Computed values

- SiH3SiHSiH3–H bond-breaking step Si3H8* → SiH3SiHSiH3* + H* on Si-terminated t-MoSi2(112) with 2.4 (CH3)3CN nm⁻² preadsorbed, supercell area of 1.65 nm²: harmonic transition-state theory on r2SCAN+rVV10//rev-vdW-DF2 (remark: the same calculation in rev-vdW-DF2 missed its lab check on clean surfaces' barriers; the barrier may be too low, as DFT didn't follow the whole path) 200 °C forward rate constant, log10(k/s⁻¹) 4.0, 300 °C forward rate constant, log10(k/s⁻¹) 5.3, 400 °C forward rate constant, log10(k/s⁻¹) 6.2, log10(reaction probability per collision from the gas) at 300 °C, site blocking by the layer ignored -8.2
- isolated Bi adatom on Ta(110): r2SCAN+rVV10 (remark: this method missed its lab check on metal adatoms) energy of adsorption from the free atom (negative for stable adsorption) -4.310 eV
- amorphous 5:1:6 indium-gallium-zinc oxide, H that isn't a hydroxyl's at an O vacancy holding one H (charge 0; with one electron trapped on metals): HSE06 on r2SCAN geometries (remark: not checked against measurements; a learned potential made the glass; such forms are almost never the stable ones; most sites may ionize in a larger cell; some sites aren't minima in HSE06; some sites have a separate and much higher structure than the next lower charge's) ¹H isotropic hyperfine coupling a_iso averaged over 14 sites 75 MHz, ¹H hyperfine Fermi contact term (minimum over 14 sites) 6.0 MHz, highest ¹H isotropic hyperfine coupling A_iso among 14 sites 322 MHz, standard deviation (1σ) of the ¹H isotropic hyperfine coupling constant over 14 sites 80 MHz, isotropic ¹H hyperfine constant averaged over the 3 sites coordinated by 1 In and 1 Zn 59 MHz, Fermi contact term for ¹H, mean over the 3 sites bonded to 2 Zn 55 MHz
- second transition state in the aqueous cleavage of the Si-C bond of Si(OH)3-CH3 (a cluster model of a low-k organosilicate) by F⁻, 6 further explicit waters, etchant at 1 mol/L, associative path; at this point: Si-C breaks and H transfer: ωB97M-V/SMD//B3LYP-D4 Si–C(leaving group) Wiberg bond index 0.24, intrinsic atomic orbital (IAO) charge on the Si center 1.91 e, IAO-derived partial atomic charge on the C being displaced -0.98 e
- rutile SnO2 (space group P42/mnm), In on Sn's site next to N on O's site, charge +3, spin 1/2, about C1 symmetry, nucleus: N with 2 O at 1.34 to 1.36 Å and 1 In at 2.29 Å, part of the defect and with the most spin: hybrid DFT (HSE06) isotropic hyperfine parameter A_iso of ¹⁴N 40.7 MHz, ¹⁴N anisotropic hyperfine constant b (A∥ = a + 2b) 37.3 MHz, quadrupolar coupling constant C_Q for nitrogen-14 4.91 MHz, η_EFG 0.31, atomic spin population (Voronoi partitioning) 0.602 electrons, s-orbital spin population in the atom's PAW sphere 0.021 electrons
- Ga impurity at the Σ5 (310)[001] symmetric tilt grain boundary in face-centered cubic Al, solute concentration at the boundary of 1 atom/1.01 nm²: RPBE (remark: the same calculation in r2SCAN missed its lab check) solute segregation energy to the lowest-energy site from a substitutional site in bulk Al (negative if bound) -0.17 eV
- a-InGaO (In:Ga = 3:1), O atom (bonded to 3 In and 1 Ga; to 4 In without the defect; 2.54 Å from the defect) at interstitial H (charge -1; as H on metal; nearest metals In at 1.8 Å, In at 1.9 Å, Ga at 2.8 Å, In at 3.1 Å and In at 3.4 Å): LAK on r2SCAN geometries (remark: such values missed their lab check; a learned potential made the glass; usually not the lowest form at this charge) ¹⁷O NMR quadrupolar coupling parameter C_Q -3.32 MHz
- TiN(001)/a-ZrO2/TiN(001) (+5.2 O/nm²), O atom (bonded to 2 Zr at 1.96 to 2.11 Å with an angle of 120°; 1.4 Å from the defect's centre; 4.3 Å into the amorphous ZrO2 from the electrode's outer plane) at an O vacancy (4.1 Å into the amorphous ZrO2 from the electrode's outer plane) in a stack: DFT (r2SCAN) (remark: one small model of the interface; includes a wider rearrangement of the stack; atoms move off their sites; a lower structure may be missing) O Bader charge (ground state) -1.32 e, screening charge (electrons gained) on the core-hole atom in bands within roughly 1 eV of E_F 0.00
- the reaction WBr5(g) + 5/8 Si2H6(g) → W(s) + 5/4 SiBr4(g) + 15/8 H2(g): rev-vdW-DF2 (remark: this method missed its lab check, putting depositions too far uphill) electronic reaction energy ΔE_r -2.90 eV, reaction Gibbs energy at 200 °C with all gaseous species at partial pressures of 1 bar -3.59 eV, reaction Gibbs energy at 300 °C with all gaseous species at partial pressures of 1 bar -3.71 eV, reaction Gibbs energy at 400 °C with all gaseous species at partial pressures of 1 bar -3.84 eV
- Al2SbAs (space group P-4m2), C on Al's site, an ordered alloy: G0W0@r2SCAN + r2SCAN+rVV10 relaxation energies (remark: spin-orbit coupling matters here, and is left out; not converged with the cell's size; not checked against measurements) (+/0) level relative to the valence band maximum 0.98 eV
- the gas-phase addition Nb((CH3)3CN)(N(CH3)2)3 + HI → Nb((CH3)3CNH)(N(CH3)2)3I: r2SCAN-D4//ωB97X-D3(BJ) (remark: not checked against measurements) reaction enthalpy ΔH_r (298 K) -130.6 kJ mol⁻¹
- AlN (aluminum nitride), aluminum-site germanium complexed with aluminum-site scandium, charge 0, spin 1/2, about C1 symmetry, nucleus: Ge with 4 N at 1.89 to 1.97 Å, part of the defect and with the most spin: r2SCAN on HSE06 geometries (remark: this charge is never the stable one) e²qQ/h of ⁷³Ge -16.4 MHz, atomic spin population (Voronoi partitioning) 0.236 electrons
- an α-In2Se3-type monolayer of Ga2SSe2 (Se-Ga-S-Ga-Se from the bottom), in a form that is polar, but stacked as AbBaC, on the polar form's lattice: DFT (PBEsol) (remark: not checked against measurements) energy relative to the polar form 14.73 meV per 5-atom cell
- zinc-blende GaAs (space group F-43m), Hf on Ga's site, neutral, 1 unpaired electron, 1e20 defects/cm³: r2SCAN + T-matrix and Boltzmann transport (remark: this method missed its lab check; leaves out scattering by the defect's spin or reorientation; the force constants are rough; sensitive to a small gap between the defect's levels) mode-averaged phonon scattering rate at 0.5 THz due solely to defect-induced mass disorder 0.029 ns⁻¹, mode-averaged phonon scattering rate at 1 THz due solely to defect-induced mass disorder 0.76 ns⁻¹, mode-averaged phonon scattering rate at 1.5 THz due solely to defect-induced mass disorder 14 ns⁻¹, mode-averaged phonon scattering rate at 2 THz due solely to defect-induced mass disorder 59 ns⁻¹, mode-averaged phonon scattering rate at 3 THz due solely to defect-induced mass disorder 22 ns⁻¹, mode-averaged phonon scattering rate at 4 THz due solely to defect-induced mass disorder 7.5 ns⁻¹
- Zn_5/4H-SiC(0001) with each topmost Si atom capped by one H, most stable configuration found, no reaction with the surface: rev-vdW-DF2 (remark: the same calculation in r2SCAN+rVV10 missed its lab check; a larger cell may hold a lower, longer shape) cluster binding energy per atom vs. separated adatoms on the surface (positive = bound) 0.16 eV, energy to remove one atom from the cluster as an isolated adatom 0.17 eV, energy per metal atom referenced to the bulk phase of the metal 0.85 eV, cluster binding energy per atom with respect to atoms in vacuum (> 0 if bound) 0.25 eV, dissociation energy into adsorbed 3-atom and 2-atom clusters 0.49 eV
- In on Al's site near the interface of Al2O3 on As-terminated In0.5Ga0.5As(001), a-Al2O3, 5.1 Å from interface 1 = upper As-terminated In0.5Ga0.5As(001) surface in contact with Al2O3, 5×O coordination: hybrid DFT (HSE06) (remark: one site in one model; shallow levels aren't counted) stable charge state across the In0.5Ga0.5As band gap 0.00 e
- Si2N2O (space group Cmc21), B on Si's site next to F on O's site, charge -1, spin 1/2, about C1 symmetry, nucleus: N with 3 Si at 1.70 to 1.80 Å, 1.8 Å from the atom with the most spin: hybrid DFT (HSE06) (remark: this charge is never the stable one) local p-channel spin population (PAW-sphere projection) 0.006 electrons
- amorphous SiO2 with 4.1 OH per nm², Br atom (in Br2Sn; bonded to Sn; one of 2 alike) of the adsorbed product of the step O-H* + O-SnBr3* → (O)2SnBr2* + HBr (earlier: SnBr4 binds at O-H and loses Br as HBr), coverage 0.69 per nm²: HSE06 ΔSCF on r2SCAN+rVV10 geometries (remark: not checked against measurements; one small patch, and a learned potential made the glass; the surface is metastable, as it has a lower form; the product may have lower forms) Br 3d5/2 binding energy shift relative to Br bonded to Sn in gas-phase SnBr4 0.05 eV
- ordered In0.75Al0.25As (space group P-43m), arsenic-site bromine, ordered alloy: DD-RSH-CAM highest thermodynamically stable charge state 2 e, lower limit of the stable charge states 0.00 e
- amorphous In-Ga-Zn oxide (In:Ga:Zn = 2:3:1), In atom (with a share of the trapped electrons; neighbours O at 2.12, 2.18, 2.21 and 2.23 Å; nearest metal Ga at 2.61 Å; 1.56 Å from the defect) at an O vacancy with one H 4.2 Å away (charge -1; as H on metal; the missing O was bonded to 2 In and 2 Ga; the metals nearest to the vacant site are In at 1.6 Å, Zn at 1.8 Å, Ga at 1.9 Å, Ga at 3.1 Å and Ga at 3.6 Å): DFT (r2SCAN) (remark: such values missed their lab check, which had only other elements; a learned potential made the glass; it may ionize in a larger cell; metals trap two of the electrons, and in HSE06 such forms are almost never as stable as charge +1) ¹¹⁵In NQCC (C_Q) -189 MHz, quadrupolar asymmetry 0.89
- monolayer PbSnSSe in the SnS structure (Sn, S above, Pb, Se below), zigzag-polarized form, at the polar phase's lattice: DFT (PBEsol) (remark: not checked against measurements) total energy minus that of the polar form 18.78 meV per 4-atom cell
- OH-functionalized Si(111) surface with one group bonded to each top-layer Si, band of the O-H stretch of OH bonded to Si (5 modes per cell) at the reacting site before the step O-H* + MoO2Cl2 → O-MoO2Cl* + HCl, 1.2 nm² surface cell: DFT (PBEsol) (remark: an idealized termination) ⟨d⟩ of the stretching bonds 0.975 Å
- ordered Hf0.5Zr0.5O2 (space group Pc), hafnium-site gallium complexed with oxygen-site nitrogen, polar orthorhombic phase, Hf and Zr in alternate (001) planes, charge +3, spin 1/2, on the O site with 1 Hf and 2 Zr at a mean 2.11 Å, about C1 symmetry, nucleus: O with 1 N at 1.35 Å, 1 Hf at 2.16 Å and 1 Zr at 2.36 Å, 1.35 Å from the atom with the most spin: DD-PBE0 on HSE06 geometries isotropic hyperfine interaction with the oxygen-17 nucleus -8.67 MHz, anisotropic ¹⁷O hyperfine coupling constant b (A∥ = a + 2b) -21.3 MHz, quadrupolar coupling constant χ of oxygen-17 -12.9 MHz, atomic spin population (Voronoi partitioning) 0.113 electrons
- GaAs (F-43m) with Sn on 6.25% of the As sites (1.4×10²¹ cm⁻³), periodic array of neutral dopants, at the undoped r2SCAN lattice, no spin-orbit coupling: HSE06 on r2SCAN geometries (remark: this method missed its lab check; the mass is rough, as the band is strongly mixed) free-hole optical mass m_opt 0.413 m0, unscreened plasma frequency 2.14 eV